Computed values

## α-Al₂O₃ (space group R-3c), C_O-Si_Al complex, charge +1, spin 1, about C1 symmetry, nucleus: O with 4 Al at 1.85 to 1.99 Å, 2.66 Å from the atom with the most spin
HSE06 results
principal ¹⁷O hyperfine value (smallest in size): -4.64 MHz
principal ¹⁷O hyperfine value (middle in size): -4.82 MHz
principal ¹⁷O hyperfine value (largest in size): -17.2 MHz
core-polarization part of the isotropic ¹⁷O hyperfine coupling: 3.15 MHz

## monoclinic ZrO₂ (space group P2₁/c), Nb_Zr-Y_Zr complex, charge -1, spin 1/2, about C1 symmetry, nucleus: O with 1 Nb at 2.01 Å, 1 Zr at 2.02 Å and 1 Y at 2.19 Å, 2.01 Å from the atom with the most spin
HSE06 results
principal ¹⁷O hyperfine value (smallest in size): -1.56 MHz
principal ¹⁷O hyperfine value (middle in size): 4.02 MHz
principal ¹⁷O hyperfine value (largest in size): 5.01 MHz
core-polarization part of the isotropic ¹⁷O hyperfine coupling: -0.58 MHz

## monoclinic HfO₂ (space group P2₁/c), Sr_Hf-Liᵢ complex, charge 0, spin 1/2, about C1 symmetry, nucleus: O with 3 Hf at 2.03 to 2.13 Å, 2.77 Å from the atom with the most spin
HSE06 results
remark: this charge is never the stable one
principal ¹⁷O hyperfine value (smallest in size): -0.16 MHz
principal ¹⁷O hyperfine value (middle in size): -0.27 MHz
principal ¹⁷O hyperfine value (largest in size): -10.1 MHz
core-polarization part of the isotropic ¹⁷O hyperfine coupling: 2.56 MHz

## ZrHfO₄ (space group Pc), F_O-La_Zr complex, polar orthorhombic phase, Hf and Zr in alternate (001) planes, charge +1, spin 1/2, on the O site with 2 Hf and 1 Zr at a mean 2.11 Å, about C1 symmetry, nucleus: O with 2 Zr at 2.03 to 2.18 Å and 1 Hf at 2.14 Å, 4.55 Å from the atom with the most spin
HSE06 results
remark: a lower, rearranged state exists
principal ¹⁷O hyperfine value (smallest in size): 0.54 MHz
principal ¹⁷O hyperfine value (middle in size): 0.62 MHz
principal ¹⁷O hyperfine value (largest in size): -8.33 MHz
core-polarization part of the isotropic ¹⁷O hyperfine coupling: 2.40 MHz

## α-quartz SiO2 (space group P3221), C on O's site next to S on O's site, charge +1, spin 1/2, about C1 symmetry, nucleus: O with 2 Si at 1.61 to 1.62 Å, 2.69 Å from the atom with the most spin
HSE06 results
principal ¹⁷O hyperfine value (smallest in size): -0.98 MHz
principal ¹⁷O hyperfine value (middle in size): -1.13 MHz
principal ¹⁷O hyperfine value (largest in size): -14.9 MHz
core-polarization part of the isotropic ¹⁷O hyperfine coupling: 3.56 MHz